{"compound": "Ti3V2N4", "space_group": "C2/m", "system": "(001) surface, 12.4 Å film", "method": "LDA", "N(E) within ~0.2 eV of EF [states/eV per atom]": 0.650}
{"compound": "Mg4LaIr2", "space_group": "P42/mnm", "system": "(100) surface, 12.6 Å film", "method": "vdW-DF-C09", "remark": "doubtful: it includes the strain energy of another functional's geometry", "γ_surf [J/m2]": 1.6}
{"compound": "Cd3Zn3S4Te2", "space_group": "P3m1", "system": "neutral Te-on-S antisite (site 2 of 4), 36-atom cell, from the pure elements", "method": "PET-OMAD-S (machine-learned potential)", "E_form [eV]": 0.9}
{"compound": "CaCdPH(11-20) slab", "space_group": "P6₃mc, no. 186", "system": "thickness t = 4.2 Å", "method": "GGA-PBEsol", "calculated band gap [eV]": 2.1}